[r2SCAN meta-GGA] an extra H atom in amorphous Ta2N, in one cell, at the most stable site, with nearby atoms Ta 1.90, Ta 2.04, Ta 2.05 Å away (remark: a learned potential made the glass): Bader charge of H = -0.56 e, rough partial volume of H = 1.1 Å³, largest displacement of a host atom (one of Ta) = 0.08 Å
[r2SCAN-D4/SMD//B3LYP-D4 with no outer waters] aqueous conversion of [Pb(C2H7NO)(H2O)4]²⁺ (distorted pentagonal pyramidal, singlet, ligand bound by 1 alcohol OH and 1 amine N, protonated at coordinated alcohol O) to [Pb(C2H7NO)(H2O)2]²⁺ (seesaw, singlet, ligand bound by 1 alcohol OH and 1 amine N, protonated at coordinated alcohol O), balanced by liquid water; ligand, in any protonation state: ethanolamine (remark: not checked against measurements): standard Gibbs energy change at 25 °C = -3.2 kJ/mol
[scalar-relativistic Hartree-Fock] Se–Mo pair (neutral atoms, isolated), vs. Ecm, classical scattering on the repulsive part of V(r), lowest state found (remark: not checked against measurements): momentum-transfer cross section (at 100 eV) = 4.73 Å², momentum-transfer cross section (at 300 eV) = 2.92 Å², momentum-transfer cross section (at 1000 eV) = 1.53 Å², momentum-transfer cross section (at 3000 eV) = 0.817 Å²
[r2SCAN+rVV10] interstitial tungsten embedded within a suspended 2H-phase WS2 monolayer subjected to 2% equibiaxial compression (remark: the same atoms are lower as another defect; such values missed their lab check): transition level above valence band (+1/0) = 0.11 eV, transition level below conduction band (+1/0) = 1.99 eV, transition level relative to the vacuum level (+1/0) = -5.75 eV, transition level above valence band (0/-1) = 2.31 eV, transition level below conduction band (0/-1) = -0.20 eV, transition level relative to the vacuum level (0/-1) = -3.56 eV
[HISS] V_O with added H near the a-SiO2/a-InGaZnO4 interface, z = 0.8 Å into amorphous InGaZnO4, with z = 0 at interface 1 (remark: one site in one model; the passivant doesn't stay bonded at the defect; includes a wider rearrangement of the stack; the same calculation in HSE06 missed its lab check): transition level above valence band of amorphous InGaZnO4 (+3/+1) = 3.39 eV
[rev-vdW-DF2] elementary step CH3NC(CH3)(O)NCH3* + * → CH3NC(CH3)O* + CH3N* on Ru(10-11) (remark: this method missed its lab check): activation barrier from the adsorbed reactant = 0.52 eV
[rev-vdW-DF2//r2SCAN+rVV10] clean tungsten (110) surface, reaction BuCN → C5H8N* + H* (by C-H scission; BuCN = pentanenitrile), cell footprint 1.13 nm² (remark: r2SCAN+rVV10 missed its lab check on barriers): activation barrier (from the adsorbed state) = 0.77 eV, transition-state energy (relative to the separated reactants) = -2.89 eV
[LAK on r2SCAN geometries] amorphous indium gallium zinc oxide with an atomic ratio of In:Ga:Zn = 2:2:1, O atom (bonded to 2 In and 1 Ga at 1.88 to 2.23 Å), quenched sample no. 1, free of defects (remark: such values missed their lab check; a learned potential made the glass; the sign means little, as η is near 1): quadrupole coupling C_Q of ¹⁷O = -4.02 MHz
[scalar-relativistic CCSD(T)] an isolated pair of neutral Ar and Co atoms, lowest electronic state found, relative to the separate atoms (remark: not checked against measurements): interaction energy (1.2 Å apart) = 28.73 eV, interaction energy (1.3 Å apart) = 18.91 eV, interaction energy (1.8 Å apart) = 2.796 eV, interaction energy (2 Å apart) = 1.686 eV, interaction energy (2.2 Å apart) = 0.950 eV, interaction energy (2.6 Å apart) = 0.500 eV
[r2SCAN ΔSCF on r2SCAN+rVV10 geometries] bare GaAs (110) substrate, surface Ga atom (bonded to 3 As, and to Br of the adsorbate; 0.2 Å below the adsorbate-free surface's top heavy atom) beside reacted HBr (split into Br (on Ga) and H (on As)), coverage = 0.74/nm2 (remark: its lab check passed, but had no case like this; other products may be lower): core-level Ga 2p3/2 binding-energy shift (relative to the substrate's own line) = -0.25 eV, initial-state part of the Ga 2p3/2 shift (relative to the substrate's own line) = -0.57 eV, final-state (screening) part of the Ga 2p3/2 shift (relative to the substrate's own line) = 0.32 eV
[r2SCAN+rVV10] dried a-SiO2 with strained, exposed Si sites and 1.4 free OH/nm², reaction Ge2H6 → GeH3* + GeH3* (opening one of the surface's Si-O bonds), cell footprint 1.45 nm² (remark: this method missed its lab check on barriers; one patch of a glass that a learned potential made; the slab has a lower form): activation barrier (from the adsorbed state) = 1.28 eV, transition-state energy (relative to the separated reactants) = 0.76 eV
[r2SCAN meta-GGA] amorphous InGaZnO4, O atom (bonded to 1 In and 3 Zn; 3.35 Å from the defect) at interstitial H (charge +1; as a hydroxyl; nearest metals Zn at 2.3 Å, Zn at 2.4 Å, Zn at 2.5 Å, In at 2.5 Å and In at 2.7 Å) (remark: not checked against measurements; a learned potential made the glass; without the cell's charged background, about 0.2 eV higher per unit of positive charge; with the core hole its sign may differ): initial-state O 1s binding-energy shift (relative to its element's mean in the defect-free film) = 0.17 eV, initial-state O 1s binding-energy shift (relative to the same atom without the defect) = 0.13 eV
[rev-vdW-DF2] decomposition of surface-bound SiClF3 to SiF3* and Cl* on Ru/Si-terminated CsCl-type RuSi (110): Si-Cl distance in the transition state (breaking bond) = 2.23 Å, magnitude of the transition state's imaginary frequency (rigid slab) = 113 cm-1, net Bader charge on the adsorbate in the transition state = -0.31 e, zero-point correction to the forward barrier = -0.03 eV
[HSE06 hybrid DFT] 4H-SiC in P63mc, interstitial Ti, net spin 2 μB at charge +2 and 3 μB at charge +1: transition level above valence band (+2/+1) = 1.91 eV, transition level below conduction band (+2/+1) = 1.23 eV
[RPBE] nickel monoaluminide in Pm-3m, Ir atom occupying an Al lattice site (remark: not checked against measurements): formation energy relative to that of Ir's most stable site (extreme Ni-rich limit, where a native defect costs no energy) = 0.61 eV, formation energy relative to that of Ir's most stable site (extreme Al-rich limit, where a native defect costs no energy) = 2.42 eV, formation energy relative to that of Ir's most stable site (chemical potentials midway between their two extremes) = 1.51 eV
[HSE06 on r2SCAN+rVV10 geometries] wurtzite ZnO co-doped with Li (4.17% of cation sites) and In (4.17% of cation sites), stress-free, single Zn44Li2In2O48 special quasirandom structure, lowest-barrier path found without constraints for polarization reversal in 48 formula units (remark: not checked against measurements): switching barrier = 49.9 meV per formula unit
[RPBE on rescaled r2SCAN geometries] OsAl in Pm-3m, bound B–vacancy pair, with the vacancy on the Os site, (remark: not checked against measurements): log10 of the vacancies per host atom needed to trap half of the B (100 °C) = -9.3, log10 of the vacancies per host atom needed to trap half of the B (400 °C) = -6.0, log10 of the vacancies per host atom needed to trap half of the B (800 °C) = -4.5
[r2SCAN meta-GGA] indium arsenide in F-43m, B_In at the (110) APB, after in-plane rigid-body translation from the ideal configuration, in the 0 charge state: Bader charge of B (on the site nearest the fault plane) = 0.00 e, distance from B to its nearest atom (on the site nearest the fault plane) = 2.157 Å, Bader charge of B (far from the fault) = 0.24 e, distance from B to its nearest atom (far from the fault) = 2.179 Å, relaxation volume (far from the fault) = -38.4 Å³
[PBE0-D3(BJ)/SMD//B3LYP-D4 with no outer waters] aqueous speciation reaction [Hf(OH)4(H2O)2] + C3H4O4 = [Hf(C3H2O4)(OH)2(H2O)3] + H2O, ligand, in any protonation state: malonate (remark: not checked against measurements, and ωB97M-V/SMD's mean absolute error on binding constants is 8.1 log units): log10 of the equilibrium constant at 25 °C = 8.8
[r2SCAN+rVV10] a shorted capacitor of monoclinic (P21/c) Hf0.5Zr0.5O2 (001) between Si-ended CoSi2(001) electrodes, 8 cation planes thick, ordered alloy, clamped to the polar phase's lattice, twofold axis a along the polar phase's long axis, fluorite-type CoSi2 strained to fit the film, abrupt single-domain model (remark: the same calculation in HSE06 missed its lab check; the electrode is strained by up to 5.1%): electron barrier (mean of both interfaces) = 0.77 eV, hole barrier (mean of both interfaces) = 3.59 eV
[transition-state theory on HSE06-D3(BJ)//r2SCAN+rVV10] a-HfO2 with an OH site density of 6.7 sites/nm², HfI4 adsorbed on a full inhibitor layer of aniline (bound by aniline + OH* → C6H6N* + H2O; 4.2 per nm²), cell footprint 1.19 nm² (remark: not checked against measurements; one patch of a glass that a learned potential made; with estimated vibrations): log10 of the rate constant of molecular desorption in s⁻¹ (150 °C) = 9.1, log10 of the rate constant of molecular desorption in s⁻¹ (250 °C) = 10.7, log10 of the rate constant of molecular desorption in s⁻¹ (350 °C) = 11.9
[scalar-relativistic PBE0] Nb–Xe pair (neutral atoms, isolated), lowest potential curve found, separated-atom asymptote set to zero (remark: not checked against measurements): interaction energy (0.35 Å apart) = 8515.5 eV, interaction energy (0.4 Å apart) = 5854.1 eV, interaction energy (0.45 Å apart) = 4212.6 eV, interaction energy (0.5 Å apart) = 3137.0 eV, interaction energy (0.6 Å apart) = 1809.1 eV, interaction energy (0.7 Å apart) = 1054.7 eV
[RPBE//rev-vdW-DF2] the reaction Ti(N(CH3)2)4* → Ti(N(CH3)2)3* + N(CH3)2* on Si-terminated C49-TiSi2(021) (axes a < c < b) (remark: the reactant is unbound in this method, so this means little): activation barrier from the adsorbed reactant = 0.25 eV
[r2SCAN-D4//ωB97X-D3(BJ)] dissociative electron ionisation of isolated Bi(NH2) (products: Bi⁺, NH2, 2 e⁻) (remark: not checked against measurements; an atom's spin-orbit lowering may be too small): thermochemical threshold energy at 0 K = 9.44 eV
[HSE06 ΔSCF on r2SCAN+rVV10 geometries] Al2O3 (amorphous, 7.2 surface OH per nm²), Cl atom (in a molecule with no bond to the surface; bonded to Si; accepting an H bond from O) of intact adsorbed SiMe3Cl, coverage = 0.90/nm2 (remark: its lab check passed, but had no case like this; one small patch, and a learned potential made the glass; the surface is metastable, as it has a lower form; at best metastable, as a reacted form is lower): core-level Cl 2p3/2 binding energy (from the vacuum level of the adsorbate-free surface, calibrated to one measured line) = 204.71 eV
[PBEsol on HSE06+D3(BJ) geometries] h-BN on monolayer WSe2, model's 32 Se atoms bonded to three W in the monolayer WSe2 in a stack (remark: atoms' shifts narrowly missed their lab check; one small model of the interface): mean initial-state Se 3d binding-energy shift (relative to the mean line inside the monolayer WSe2) = 0.00 eV, lowest initial-state Se 3d binding-energy shift (relative to the mean line inside the monolayer WSe2) = 0.00 eV, highest initial-state Se 3d binding-energy shift (relative to the mean line inside the monolayer WSe2) = 0.01 eV
[r2SCAN meta-GGA] amorphous indium gallium zinc oxide with an atomic ratio of In:Ga:Zn = 1:1:4, O atom (bonded to 1 Ga and 2 Zn; 3.89 Å from the defect) at interstitial H (charge +1; as a hydroxyl; nearest metals Zn at 2.3 Å, Ga at 2.5 Å, Zn at 2.5 Å, In at 2.6 Å and Zn at 2.9 Å) (remark: not checked against measurements; a learned potential made the glass; includes a lasting rearrangement of the glass; without the cell's charged background, about 0.2 eV higher per unit of positive charge; with the core hole its sign may differ): initial-state O 1s binding-energy shift (relative to its element's mean in the defect-free film) = -0.16 eV, initial-state O 1s binding-energy shift (relative to the same atom without the defect) = 0.08 eV
[RPBE + transition-state theory with r2SCAN vibrations] ruthenium aluminide in Pm-3m, 0.2 at% Al above stoichiometry (remark: the same calculation in r2SCAN missed its lab check on diffusion in compounds; uses lower magnetic states in which it wasn't relaxed; a lower path may exist): Arrhenius activation energy at 300 °C of the net-transport (not tracer) diffusivity of Ru = 2.85 eV, log10 of the net-transport (not tracer) diffusivity of Ru in cm²/s at 100 °C = -41.5, log10 of the net-transport (not tracer) diffusivity of Ru in cm²/s at 300 °C = -28.1, log10 of the net-transport (not tracer) diffusivity of Ru in cm²/s at 400 °C = -24.4
[optB88-vdW//rev-vdW-DF2] reaction Mo(C6H6)* → Mo(cyclo[CCHCHCHCHCH])* + H* on Mo/N-terminated β-Mo2N(001) (remark: this method puts whole depositions too far uphill): reaction energy (each species adsorbed separately) = 0.15 eV
[rev-vdW-DF2] Mo((CH3)3CN)2(N(CH3)2)2 adsorbed on Mo(110) precovered with 14.3 Zn per nm², 1.75 nm² cell (remark: this method missed its lab check on clean surfaces): adsorption energy (negative if bound) = -1.18 eV
[harmonic transition-state theory on optB88-vdW//rev-vdW-DF2] acac ligand loss from Al(acac)Cl* to form AlCl* + acac* on the Al/Rh-terminated (110) surface of RhAl, acac: acetylacetonate (remark: the same calculation in rev-vdW-DF2 missed its lab check on barriers; no saddle was found on the path): log10 of the forward rate constant in s⁻¹ (200 °C) = 4.1, log10 of the forward rate constant in s⁻¹ (300 °C) = 6.0, log10 of the forward rate constant in s⁻¹ (400 °C) = 7.3, log10 of the backward rate constant in s⁻¹ (300 °C, per site at unit coverages) = 13.1
[PBE0-D3(BJ)//ωB97X-D3(BJ)] gas-phase abstraction reaction of H atoms with MoBr4 to give MoBr3 and HBr (remark: the same calculation in ωB97M-V missed its lab check on activation energies): activation enthalpy at 298 K (from separated reactants, quartet path) = 2.0 kJ/mol